Calculated properties

formula & system & theory & remark & N 1s XPS binding energy shift from the pristine host (initial-state approximation, one atom 0.8 Å away from the defect center) [eV] & initial-state ΔEB(N 1s), defective minus perfect crystal, for a single atom 2.0 Å from the defect centre (lower signed value of 2 site types there) [eV] & initial-state N 1s core-level shift (CLS, binding-energy scale) from pristine bulk for one atom in the shell 2.0 Å from the defect center, higher in value of the shell's 2 site classes [eV] & initial-state N 1s core-level binding-energy shift relative to the perfect crystal, averaged over 2 atoms 2.2 Å from the defect center [eV] & initial-state N 1s core-level binding-energy shift relative to the perfect crystal, averaged over 2 atoms 3.3 Å from the defect center [eV] & initial-state N 1s core-level binding-energy shift relative to the perfect crystal, averaged over 2 atoms 4.6 Å from the defect center [eV] \\
\hline
hexagonal gallium mononitride & nearest-neighbor Si_Ga–Nᵢ pair, defect charge of 0 & r²SCAN & such values missed their lab check & -0.77 & -0.80 & 0.16 & 0.40 & -0.15 & -0.35 \\